bare TiN(100), reaction 2 PC6H6O3* → PC6H6O2* + PC6H5O3* + HO* at a full inhibitor layer of phenylphosphonic acid (bound by PhPO3H2 → PC6H6O3* + ½ H2; 4.5 per nm²), 1.78 nm² cell by transition-state theory on optB88-vdW//r2SCAN+rVV10 (remark: r2SCAN+rVV10 missed its lab check on layers' densities and losses; a higher saddle may lie on the way; faster ways of decomposing weren't searched; other bonds change too; the product can fall back, so it assumes a further step that takes 1 s; the products may lie far above their lowest places; with estimated vibrations) -> log10 of the net rate per site in s⁻¹ at 150 °C, ignoring competing reactions -13.3, log10 of the net rate per site in s⁻¹ at 250 °C, ignoring competing reactions -10.6, log10 of the net rate per site in s⁻¹ at 350 °C, ignoring competing reactions -8.8, log10 of the net rate per site in s⁻¹ at 450 °C, ignoring competing reactions -7.5
amorphous SiO2 with 4.1 OH per nm², reaction O-H* + Ni(dmap)2 → O-Ni(dmap)* + Hdmap (Ni(dmap)2 = bis(1-dimethylamino-2-propoxo)nickel) at a full inhibitor layer of (dimethylamino)trimethylsilane (bound by SiMe3(NMe2) + H* → SiC3H9* + C2H7N; 2.8 per nm²), 1.45 nm² cell, gas at 10 Pa by transition-state theory on HSE06-D3(BJ)//r2SCAN+rVV10 (remark: not checked against measurements; crowded by its periodic images; from a constrained structure, not a true saddle; its electronic state is in doubt; one patch of a glass that a learned potential made; the final products' energy is unknown; the slab has a lower form; with estimated vibrations) -> log10 of the net rate per site in s⁻¹ at 150 °C, ignoring competing reactions -31.9, log10 of the net rate per site in s⁻¹ at 250 °C, ignoring competing reactions -26.7, log10 of the net rate per site in s⁻¹ at 350 °C, ignoring competing reactions -23.2
Cu(111) (clean surface), reaction Ru(tmm)(CO)3 → Ru(CO)3* + tmm* (Ru(tmm)(CO)3 = tricarbonyl(trimethylenemethane)ruthenium) at a full inhibitor layer of 2,2,6,6-tetramethyl-3,5-heptanedione (enol) (bound by Hthd → C11H19O2* + ½ H2; 1.3 per nm²), cell footprint 1.48 nm², gas pressure set to 10 Pa by transition-state theory on r2SCAN+rVV10 (remark: not checked against measurements; a higher saddle may lie on the way; from a constrained structure, not a true saddle; the inhibitors move aside, over an unknown barrier; the product can fall back, so it assumes a further step that takes 1 s; the top may be a constrained point on the way into the layer; with estimated vibrations) -> log10 of the net rate per site in s⁻¹ at 150 °C, ignoring competing reactions 1.9, log10 of the net rate per site in s⁻¹ at 250 °C, ignoring competing reactions -0.1, log10 of the net rate per site in s⁻¹ at 350 °C, ignoring competing reactions -2.1
amorphous HfO2 with 6.7 OH per nm², reaction HfCl4 → HfCl3* + Cl* at a full inhibitor layer of 1,2-ethanedithiol (bound by ethanedithiol + OH* → C2H5S2* + H2O; 3.3 per nm²), 1.19 nm² cell, gas at 10 Pa by transition-state theory on r2SCAN+rVV10 (remark: not checked against measurements; one patch of a glass that a learned potential made; the product can fall back, so it assumes a further step that takes 1 s; with estimated vibrations) -> log10 of the net rate per site in s⁻¹ at 150 °C, ignoring competing reactions -7.9, log10 of the net rate per site in s⁻¹ at 250 °C, ignoring competing reactions -8.9, log10 of the net rate per site in s⁻¹ at 350 °C, ignoring competing reactions -9.6
bare Ru(0001), reaction [C8H17S]* + HfCl4 → Cl* + [C8H17S]HfCl3 at a full inhibitor layer of 1-octanethiol (bound by OctSH → C8H17S* + ½ H2; 5.7 per nm²), 1.57 nm² cell, gas at 10 Pa by transition-state theory on rev-vdW-DF2//r2SCAN+rVV10 (remark: not checked against measurements; from a constrained structure, not a true saddle; the final products' energy is unknown; the top may be a constrained point on the way into the layer; with estimated vibrations) -> log10 of the net rate per site in s⁻¹ at 150 °C, ignoring competing reactions -38.2, log10 of the net rate per site in s⁻¹ at 250 °C, ignoring competing reactions -31.0, log10 of the net rate per site in s⁻¹ at 350 °C, ignoring competing reactions -26.0
wurtzite CoO(0001) with 5.7 bridging OH per nm² (a model of native cobalt oxide), reaction O-H* + HfCp2Me2 → O-Hf(C5H5)Me2* + CpH (HfCp2Me2 = bis(cyclopentadienyl)dimethylhafnium), cell footprint 1.40 nm², gas pressure set to 10 Pa by transition-state theory on HSE06-D3(BJ)//r2SCAN+rVV10 (remark: r2SCAN+rVV10 missed its lab check on sticking probabilities; a lower path may exist; with estimated vibrations) -> log10 of the net rate per site in s⁻¹ at 150 °C, ignoring competing reactions -2.4, log10 of the net rate per site in s⁻¹ at 250 °C, ignoring competing reactions -2.2, log10 of the net rate per site in s⁻¹ at 350 °C, ignoring competing reactions -2.0, log10 of the net rate per site in s⁻¹ at 450 °C, ignoring competing reactions -1.9
W(110) (clean surface), reaction [C2H6N]* + MoO2Br2 → Br* + [C2H6N]MoO2Br* at a full inhibitor layer of bis(dimethylamino)dimethylsilane (bound by SiMe2(NMe2)2 → SiC4H12N* + C2H6N*; 1.3 per nm²), cell footprint 1.48 nm², gas pressure set to 10 Pa by transition-state theory on optB88-vdW//r2SCAN+rVV10 (remark: not checked against measurements; with estimated vibrations) -> log10 of the net rate per site in s⁻¹ at 250 °C, ignoring competing reactions 4.1, log10 of the net rate per site in s⁻¹ at 400 °C, ignoring competing reactions 4.1, log10 of the net rate per site in s⁻¹ at 550 °C, ignoring competing reactions 4.0
bare Mo(110), reaction [C5H14NSi]* + InCp → C5H5* + [C5H14NSi]In* (InCp = (cyclopentadienyl)indium) at a full inhibitor layer of (dimethylamino)trimethylsilane (bound by SiMe3(NMe2) → SiC5H14N* + ½ H2; 2.0 per nm²), 1.54 nm² cell, gas at 10 Pa by transition-state theory on optB88-vdW//r2SCAN+rVV10 (remark: not checked against measurements; from a constrained structure, not a true saddle; the final products' energy is unknown; with estimated vibrations) -> log10 of the net rate per site in s⁻¹ at 150 °C, ignoring competing reactions -7.8, log10 of the net rate per site in s⁻¹ at 250 °C, ignoring competing reactions -6.4, log10 of the net rate per site in s⁻¹ at 350 °C, ignoring competing reactions -5.4
β-Si3N4(0001) with 6.0 OH and 6.0 NH per nm², carrying the product of O-H* + Ru(PhEt)(Et-chd) → O-Ru(PhEt)(Et-chd·H)*, reaction Ru(PhEt)(Et-chd·H)* + H2 → RuH(PhEt)* + Et-chd·H2, cell footprint 1.50 nm², gas pressure set to 10 Pa by transition-state theory on rev-vdW-DF2//r2SCAN+rVV10 (remark: not checked against measurements; a lower path may exist; the slab has a lower form) -> log10 of the net rate per site in s⁻¹ at 150 °C, ignoring competing reactions -7.7, log10 of the net rate per site in s⁻¹ at 250 °C, ignoring competing reactions -5.6, log10 of the net rate per site in s⁻¹ at 350 °C, ignoring competing reactions -4.2, log10 of the net rate per site in s⁻¹ at 450 °C, ignoring competing reactions -3.2
amorphous RuO$_2$ film on Ru(0001) bearing 3.8 OH/nm² (model of the native oxide on Ru), reaction Ru(EtCp)2 → C14H17Ru* + H* (by C-H scission; Ru(EtCp)2 = bis(ethylcyclopentadienyl)ruthenium) at a full inhibitor layer of bis(dimethylamino)dimethylsilane (bound by SiMe2(NMe2)2 + H* → SiC4H12N* + C2H7N; 1.9 per nm²), less one molecule per cell,, cell footprint 1.57 nm², gas pressure set to 10 Pa by transition-state theory on optB88-vdW//r2SCAN+rVV10 (remark: not checked against measurements; an unconfirmed saddle; its electronic state is in doubt; one patch of a glass that a learned potential made; the product can fall back, so it assumes a further step that takes 1 s; with estimated vibrations) -> log10 of the net rate per site in s⁻¹ at 150 °C, ignoring competing reactions -15.8, log10 of the net rate per site in s⁻¹ at 250 °C, ignoring competing reactions -15.5, log10 of the net rate per site in s⁻¹ at 350 °C, ignoring competing reactions -15.3